## Sc7B8O3 (space group P-3m1)
DFT (r2SCAN) results
density: 4.01 g/cm³
energy above competing phases: -38 meV/atom
cohesive energy: 6.50 eV/atom
states at Fermi level: 0.24 per eV per atom

## AlOF (aluminium oxyfluoride) (space group Cmcm)
DFT (r2SCAN) results
formation energy: -3.47 eV/atom

## Lu$_3$As$_2$Se (space group Immm), spin-orbit: if heavy
Ziman's formula (on r2SCAN's electron-phonon coupling, with PBEsol's spin-orbit correction) results
rise of the phonon-limited resistivity with temperature at 300 K in r2SCAN, with any correction for spin-orbit coupling: 0.355 % per K

## KMg$_2$ScS$_4$ (space group P$\bar{3}$m1), gap: G0W0
the Bethe-Salpeter equation (on r2SCAN's bands, from G0W0's gap) results
computed photon energy of the first bright exciton (counted from G0W0's gap): 3.96 eV

## Al$_2$Nb$_6$O$_{11}$ (space group P$\bar{3}$m1), (0001) face
DFT (r2SCAN) results
surface energy: 1.29 J/m2

## ordered K$_{1.5}$Na$_{0.5}$MgSiO$_4$ (space group Pca2$_1$)
r2SCAN+rVV10 results
density: 2.82 g/cm³
energy above competing phases: 5 meV/atom
cohesive energy: 5.20 eV/atom

## TiW$_6$Re$_3$ (space group R$\bar{3}$m)
r2SCAN, from the optical spectrum results
plasma energy of the free electrons: 4.29 eV

## Cs2Rb4O (space group I4/mmm)
DFT (r2SCAN) results
density: 2.11 g/cm³
energy above competing phases: 36 meV/atom
cohesive energy: 1.49 eV/atom
states at Fermi level: 0.59 per eV per atom